Al8SbAs7 (F-43m), Bi on Al's site, an ordered alloy, on the 16e site with 4 As neighbours at a mean 2.48 Å
functional: DFT (r2SCAN)
Bader charge on Bi for defect charge state q = +2: 0.62 e
Bader charge on Bi for defect charge state q = +1: 0.67 e
Bader charge on Bi for defect charge state q = 0: 0.71 e